1. Y3BiO7 [P-1], Bi on the Y site (Bi_Y), Wyckoff position 2i (0.46, 0.99, 0.25), chemical potentials set by the decomposition products: r²SCAN with HSE06 band edges (remark: further charges may be stable) formation energy with Fermi level at valence band top (charge +2) -2.69 eV, formation energy with Fermi level at valence band top (charge +1) -1.04 eV, formation energy with Fermi level at valence band top (charge 0) 0.72 eV
2. Rb2ThF6 [P-62m], Ba dopant on a Rb site (Ba_Rb), under the most favorable growth conditions for the defect: r²SCAN with HSE06 band edges (remark: further charges may be stable) formation energy with Fermi level at valence band top (charge +1) -7.05 eV, formation energy with Fermi level at valence band top (charge 0) -0.04 eV
3. PdCrSe4 [C2/m]: r²SCAN+rVV10 net moment 0.00 μB per atom
4. LaAg(SeO4)2(001) surface [P-1], terminated by O over O and O, from the bulk band edges: HSE06 electron affinity 3.64 eV
5. BaGeO3 [P212121], (011) surface, ending in BaO over O, from the bulk band edges: HSE06 electron affinity 0.84 eV
6. CaHfTi2O7 [P-1], Co on Hf's site, site 2i at 0.5 0.76 0.97: r²SCAN with HSE06 band edges (remark: further charges may be stable) zero phonon line (electron capture at charge -1) 2.46 eV, relaxation energy (electron capture at charge -1) 1.05 eV, mean phonon energy (electron capture at charge -1) 62 meV, classical barrier to nonradiative capture (electron capture at charge -1) 0.47 eV, emission peak if radiative (electron capture at charge -1) 1.41 eV, emission width at 300 K (electron capture at charge -1) 0.66 eV
7. Zn8TeSe7 [F-43m], Te on Se's site, site 4b at 0.5 0.5 0.5, in the growth that favours it most: r²SCAN with HSE06 band edges formation energy with Fermi level at valence band top (charge 0) 0.08 eV
8. sapphire (Al2O3), pair made of a Ge dopant on an Al site and a La dopant on an Al site (Ge_Al–La_Al): r²SCAN (remark: some electrons of Ge_Al–La_Al(-3) may be the host's own) metastable transition level above valence band (-2/-3) 6.64 eV
9. Ca6Bi2AsP [P2_1/c], C dopant on a P site (C_P), under the most favorable growth conditions for the defect: r²SCAN+rVV10 with HSE06 band edges (remark: further charges may be stable) formation energy with Fermi level in mid gap 2.42 eV
10. La0.476Nd0.524AlO3 [Pm-3m], random alloy: r²SCAN mixing energy -0.9 meV/atom, interaction parameter -0.019 eV per shared site, density 6.72 g/cm³, volume above Vegard's law 0.3 %
11. zincite (ZnO), pair made of an Ag dopant on a Zn site and an interstitial H atom (Ag_Zn–H_i): HSE06 binding energy (positive if they attract) (Fermi level at the valence band's top) 0.36 eV, binding energy (positive if they attract) (Fermi level at mid-gap) 1.19 eV, binding energy (positive if they attract) (Fermi level at the conduction band's bottom) 1.19 eV, binding energy (positive if they attract) (between neutral defects) 2.58 eV
12. HfSnS3 [Pnma], Hf vacancy, in the growth that favours it most: r²SCAN+rVV10 with HSE06 band edges (remark: further charges may be stable) formation energy with Fermi level in mid gap 2.43 eV
13. gamma-Cu2V2O7(010) surface, terminated by O over O and Cu2O, from the bulk band edges: r²SCAN electron affinity 5.86 eV
14. Ag2GaAlO4 [P-3m1], Sr on Ag's site, in equilibrium with the phases into which the crystal would decompose: r²SCAN with HSE06 band edges formation energy with Fermi level at valence band top (charge +1) 2.78 eV, formation energy with Fermi level at valence band top (charge 0) 5.15 eV
15. Ba2In2O5(10-1) surface [C2/c], terminated by In2O3 over Ba2O2, from the bulk band edges: r²SCAN ionization potential 5.76 eV
16. Ag2CuP4O12 [C2/c], (001) surface, ending in O over O and P: r²SCAN tensile surface stress averaged over directions 0.4 N/m
17. ordered TiGe0.5Si1.5(001) surface [C222_1], terminated by TiSi2 over TiGeSi: r²SCAN work function 3.71 eV
18. layered perovskite Sr2Nb2O7 [Cmc2_1], neutral Nb vacancy (V_Nb), Wyckoff position 4a at (0, 0.34, 0.47), Nb-rich limit: r²SCAN defect formation energy 13.57 eV
19. orthorhombic-I ZrO2 [Pbca], Ta dopant on a Zr site (Ta_Zr): r²SCAN with HSE06 band edges transition level above valence band (+1/0) 4.50 eV, transition level below conduction band (+1/0) 0.88 eV
20. TaH2(110) surface [Fm-3m], terminated by TaH2 over TaH2: r²SCAN outer atoms move out from slab middle (Ta) -0.28 Å, outer atoms move out from slab middle (H) 0.15 Å
21. Ca(N3)2 [Fddd], P dopant on a N site (P_N), Wyckoff 16g, x = 0.12, y = 0.12, z = 0.5, equilibrium with the decomposition phases: r²SCAN with HSE06 band edges formation energy with Fermi level at valence band top (charge +1) 4.09 eV, formation energy with Fermi level at valence band top (charge 0) 4.94 eV, formation energy with Fermi level at valence band top (charge -1) 7.92 eV, formation energy with Fermi level at valence band top (charge -2) 11.53 eV
22. Co2TiGe [Fm-3m], (111) surface, ending in half a plane of Ti over Co: r²SCAN work function 3.22 eV
23. ScIn(BO3)2 [R-3], Sn dopant on an In site (Sn_In): r²SCAN with HSE06 band edges transition level above valence band (+1/-1) 4.26 eV, transition level below conduction band (+1/-1) 1.71 eV
24. In4Sn3O12(01-1) surface [P1], terminated by O over O and 3 O, from the bulk band edges: r²SCAN ionization potential 7.28 eV
25. L12 NbRu3, neutral Ru vacancy (V_Ru), Ru-rich regime: r²SCAN defect formation energy 2.37 eV
26. GdPtP(0001) surface [P-6m2], terminated by half a layer of Gd over PtP: r²SCAN outer atoms move out from slab middle (Gd) -0.39 Å
27. MgBeO2 [Pna2_1], Cl dopant on an O site (Cl_O), Wyckoff position 4a (0.11, 0.15, 0.43): HSE06 transition level above valence band (+1/0) 6.43 eV, transition level below conduction band (+1/0) 0.12 eV
28. Mg2TaN3 [C2/m]: r²SCAN computed least direct gap 1.92 eV, computed band gap with spin-orbit coupling 1.51 eV
29. 2H-CuInO2, O self-interstitial (O_i), under the most favorable growth conditions for the defect: r²SCAN with HSE06 band edges formation energy with Fermi level in mid gap 0.83 eV
30. CaO2 [C2/c], Cl on O's site: r²SCAN with HSE06 band edges transition level above valence band (+1/0) 1.41 eV, transition level below conduction band (+1/0) 3.89 eV, transition level above valence band (0/-1) 1.88 eV, transition level below conduction band (0/-1) 3.43 eV
31. YPd2In [Fm-3m], (111) surface, ending in In over Pd and, on the other side, ending in Pd over Y: r²SCAN mean surface energy 1.37 J/m², mean tensile surface stress averaged over directions 0.6 N/m
32. Y2GeO5(10-1) surface [C2/c], terminated by O over O and Y: r²SCAN outer atoms move out from slab middle (O) -0.12 Å